Simulation summary

## Au2Ca3Ga7 (R-3m)
DFT (r2SCAN) results
E_f: -0.49 eV per atom

## Cl4RbTi (C2/c)
r2SCAN+U+rVV10 results
E_f: -2.01 eV per atom

## K2SnI2Cl2 (C2/m)
r2SCAN+rVV10 results
E_f: -1.49 eV per atom

## FeGeLi4O6 (C2)
r2SCAN+U results
E_f: -2.02 eV per atom